Calculated properties

HSE06 run on In1 K1 S1 in Cmcm, orthorhombic, substitutional As on the S site (As(S)), 1 out of 12 (remark: doubtful: it includes the strain energy of another functional's geometry) finished: ΔE_sub = 1.89 eV
HSE06 run on Ag1 Cr1 F2 Te1 in P2/m, monoclinic, substitutional O on the F site (O(F)), 1 out of 12 (remark: doubtful: it includes the strain energy of another functional's geometry) finished: ΔE_sub = 2.35 eV